optB88-vdW//rev-vdW-DF2 run on formation of NH2NH* and H* from N2H4* on the Rh(211) slab with Cp preadsorbed at a surface density of 1.7 nm⁻², 1.78 nm² of surface per periodic cell (remark: not checked against measurements; the search may have missed a lower arrangement of the layer) finished: energy change of the surface reaction, each species adsorbed on its own = -0.48 eV